DFT results

PET-OMat-S (machine-learned potential) run on Y4LuP5 [I4/m], +3% biaxial strain in the (001) plane finished: volume = 24 Å³/atom
vdW-DF3-opt2 run on WNb3C2N2 [P3m1] finished: volume = 11 Å³/atom